| formula | space group | theory | remark | harmonic mean of the directional hole effective masses [m0] |
|---|---|---|---|---|
| La3AgO6 | P2/m | rMS-RPBEl | - | 2.356 |
| AgAlGeSe3S | P1, no. 1 | r²SCAN+D3(BJ) | doubtful | 1.197 |